First-principles data

Formula; Case; Method; Remark; 15 eV total electron ionisation (EI) cross-section [Å²]; 20 eV total electron ionisation (EI) cross-section [Å²]; 30 eV total electron ionisation (EI) cross-section [Å²]; 50 eV total electron ionisation (EI) cross-section [Å²]; 70 eV total electron ionisation (EI) cross-section [Å²]; 100 eV total electron ionisation (EI) cross-section [Å²]
gaseous MoF5Cl; name: chloropentafluoromolybdenum; binary-encounter-Bethe (BEB) theory on Hartree-Fock orbitals with an ωB97M-V threshold; "not checked against measurements; Hartree-Fock's electronic state may differ from DFT's"; 0.329; 1.35; 4.50; 8.08; 9.59; 10.3